DFT results

Si₀.₅Ge₀.₅/Si(111) heterojunction with Zn on an interfacial Ge or Si site, at a coverage of 1.95 × 10¹⁴ atoms cm⁻² / HSE06 (remark: the alloy is an ordered stand-in) / segregation energy from bulk Si -0.53 eV / interface segregation energy with respect to a bulk-like site in Si₀.₅Ge₀.₅ 0.06 eV / ΔE for impurity transfer (bulk Si → bulk Si₀.₅Ge₀.₅) -0.59 eV
cubic VN (100)/tetragonal CaCrO₄ (101) / r2SCAN+rVV10 with HSE06 band edges (remark: this method failed a lab check: a barrier's change between two metals on one substrate) / E_c − E_F at the interface 0.19 eV / E_F − E_v at the interface 3.37 eV
Yb3Ge5 on diamond(001) / r2SCAN / interfacial energy per unit area (γ_int) 4.30 J/m²
R-3m Sr3V2O8(01-12) on R-3c LaAlO3(10-14) / r2SCAN+rVV10 / interfacial work of separation 1.49 J/m² / d_min (film–substrate) 2.04 Å / interface dipole potential step ΔV -1.13 eV